Simulation summary

Compound; Case; Theory; Remark; Lowest Hirshfeld spin population on one Br atom; Highest Hirshfeld spin population on one Br atom
gaseous CClBr3⁺; doublet, rearranged, cation of: tribromochloromethane; ωB97X-D3(BJ); the ion is at best metastable; 0.00; 0.49
gaseous SnHBr3⁺; doublet, cation of: tribromohydridotin; ωB97X-D3(BJ); -; 0.00; 0.50
gaseous SnMeBr3⁻; doublet, anion of: tribromo(methyl)tin; ωB97X-D3(BJ); -; 0.17; 0.18
gaseous CH2Br2⁻; doublet, in loosely held pieces, anion of: dibromomethane; ωB97X-D3(BJ); -; 0.00; 0.16